Compound, Space group, System, Functional, Result
inverse Heusler Mn2CoGa, F-43m, "(110) surface, 4.0 Å film", PBEsol, mean distance to the nearest neighbour 2.492 Å; distance between the film's outermost nuclei 2.912 Å; shortest distance between two atoms 2.469 Å
Ag2GeHgS3Se, Cm, "(010) slab, 15.9 Å thick film", HSE06, mean distance to the nearest neighbour 2.351 Å; distance between the film's outermost nuclei 15.90 Å; shortest distance between two atoms 2.149 Å
LaPd2Sn2, C2/m, "(010) slab, 3.4 Å thick film", r2SCAN, mean distance to the nearest neighbour 2.791 Å; distance between the film's outermost nuclei 2.693 Å; shortest distance between two atoms 2.666 Å
Ti2TaMo3, P3m1, "(11-20) surface, 4.5 Å film", r2SCAN, mean distance to the nearest neighbour 2.593 Å; distance between the film's outermost nuclei 2.344 Å; shortest distance between two atoms 2.560 Å
Zr2TiNb2N5, I4mm, "(110) surface, 6.6 Å film", r2SCAN, mean distance to the nearest neighbour 2.126 Å; distance between the film's outermost nuclei 4.745 Å; shortest distance between two atoms 1.986 Å
SrMgPd2Ga, I-4m2, "(100) surface, 4.2 Å film", r2SCAN, mean distance to the nearest neighbour 2.613 Å; distance between the film's outermost nuclei 3.209 Å; shortest distance between two atoms 2.438 Å
Cu5Ni2Pt, I4/mmm, "(100) slab, 3.6 Å thick film", PBEsol, mean distance to the nearest neighbour 2.418 Å; distance between the film's outermost nuclei 1.862 Å; shortest distance between two atoms 2.368 Å
ordered Zr0.75Ti0.25N, I4/mmm, "(100) slab, 11.2 Å thick film", r2SCAN, mean distance to the nearest neighbour 2.198 Å; distance between the film's outermost nuclei 9.149 Å; shortest distance between two atoms 2.098 Å
BiBr6CsSr, P312, "(11-20) slab, 15.3 Å thick film", PBEsol, mean distance to the nearest neighbour 2.901 Å; distance between the film's outermost nuclei 14.14 Å; shortest distance between two atoms 2.610 Å
vacancy-ordered double perovskite cesium hexabromotellurate, Fm-3m, "(111) slab, 6.3 Å thick film", HSE06, mean distance to the nearest neighbour 2.941 Å; distance between the film's outermost nuclei 3.117 Å; shortest distance between two atoms 2.708 Å
AlAu8, I4/mmm, "(101) slab, 7.2 Å thick film", PBEsol, mean distance to the nearest neighbour 2.686 Å; distance between the film's outermost nuclei 5.647 Å; shortest distance between two atoms 2.625 Å
Pb2SnSTe2, P3m1, "(11-20) surface, 4.4 Å film", HSE06, mean distance to the nearest neighbour 2.839 Å; distance between the film's outermost nuclei 2.248 Å; shortest distance between two atoms 2.640 Å
N3Sc2Zr2, C2/m, "(001) slab, 16.3 Å thick film", r2SCAN, mean distance to the nearest neighbour 2.177 Å; distance between the film's outermost nuclei 14.69 Å; shortest distance between two atoms 2.079 Å
CaSr5, Pmmn, "(010) slab, 12.5 Å thick film", r2SCAN, mean distance to the nearest neighbour 4.084 Å; distance between the film's outermost nuclei 10.32 Å; shortest distance between two atoms 4.050 Å
Hg3STe2, Imm2, "(100) slab, 8.9 Å thick film", r2SCAN, mean distance to the nearest neighbour 2.598 Å; distance between the film's outermost nuclei 7.459 Å; shortest distance between two atoms 2.478 Å
Fr3FeF6, Fm-3m, "(110) surface, 10.1 Å film", HSE06, mean distance to the nearest neighbour 2.278 Å; distance between the film's outermost nuclei 9.164 Å; shortest distance between two atoms 1.909 Å
Hf2N3Ti, P2_1/m, "(100) slab, 5.4 Å thick film", r2SCAN, mean distance to the nearest neighbour 2.010 Å; distance between the film's outermost nuclei 4.107 Å; shortest distance between two atoms 1.909 Å
Hf2ZrNbS8, Pm, "sheet, 1 layer", r2SCAN+D3(BJ), mean distance to the nearest neighbour 2.516 Å; height between the outermost atoms 2.954 Å; lattice constant a 3.574 Å; lattice constant b 12.43 Å
Se3Ti2, P2_1/m, "(010) slab, 8.8 Å thick film", r2SCAN, mean distance to the nearest neighbour 2.446 Å; distance between the film's outermost nuclei 7.878 Å; shortest distance between two atoms 2.357 Å
Ni4PdPt2, R3m, "(11-20) slab, 5.3 Å thick film", r2SCAN, mean distance to the nearest neighbour 2.458 Å; distance between the film's outermost nuclei 4.096 Å; shortest distance between two atoms 2.355 Å
NiAuSn6, C2/m, "(110) surface, 9.9 Å film", r2SCAN, mean distance to the nearest neighbour 2.592 Å; distance between the film's outermost nuclei 9.281 Å; shortest distance between two atoms 2.489 Å
InNiPdY, F-43m, "(110) slab, 9.3 Å thick film", r2SCAN, mean distance to the nearest neighbour 2.683 Å; distance between the film's outermost nuclei 7.575 Å; shortest distance between two atoms 2.595 Å
Sc2HfCu, P4/mmm, "(110) surface, 8.9 Å film", r2SCAN, mean distance to the nearest neighbour 2.726 Å; distance between the film's outermost nuclei 6.654 Å; shortest distance between two atoms 2.640 Å
silver indium diselenide, P3m1, "(11-20) slab, 4.3 Å thick film", r2SCAN, mean distance to the nearest neighbour 2.525 Å; distance between the film's outermost nuclei 3.164 Å; shortest distance between two atoms 2.507 Å
C3NbTi2, P-3m1, "(10-10) slab, 5.3 Å thick film", r2SCAN, mean distance to the nearest neighbour 2.004 Å; distance between the film's outermost nuclei 4.182 Å; shortest distance between two atoms 1.981 Å
Br5Fr2Na3, C2/m, "(010) slab, 9.3 Å thick film", HSE06, mean distance to the nearest neighbour 2.976 Å; distance between the film's outermost nuclei 7.680 Å; shortest distance between two atoms 2.763 Å
BiGaSe3, P2_1/m, "(010) slab, 11.7 Å thick film", HSE06, mean distance to the nearest neighbour 2.515 Å; distance between the film's outermost nuclei 11.11 Å; shortest distance between two atoms 2.366 Å
NSc2Sn, -, "(11-20)-oriented slab, approximately 10 Å thick, indexed in the ordered unit cell, with Al on the outermost Sc sites", PBEsol, mean distance to the nearest neighbour 2.321 Å; height between the outermost atoms 8.131 Å; distance from a replaced site to the nearest atom of the rest of the film 1.975 Å
PdRu4Ti5, P4/mmm, "(110) slab, 8.7 Å thick film", r2SCAN, mean distance to the nearest neighbour 2.559 Å; distance between the film's outermost nuclei 6.731 Å; shortest distance between two atoms 2.430 Å
Fe4Ir, -, "(110)-oriented slab, ~9 Å thick ({310} of the parent cubic lattice), outermost Fe replaced by Ru", PBEsol, mean distance to the nearest neighbour 2.437 Å; height between the outermost atoms 8.253 Å; distance from a replaced site to the nearest atom of the rest of the film 2.393 Å
Na2O4RbSb, I-42m, "(100) slab, 14.9 Å thick film", HSE06, mean distance to the nearest neighbour 2.099 Å; distance between the film's outermost nuclei 13.84 Å; shortest distance between two atoms 1.859 Å
GaPdRhZn, -, "(110)-oriented slab, ca. 8 Å thick, outermost gallium exchanged for aluminum", PBEsol, mean distance to the nearest neighbour 2.550 Å; height between the outermost atoms 6.750 Å; distance from a replaced site to the nearest atom of the rest of the film 2.580 Å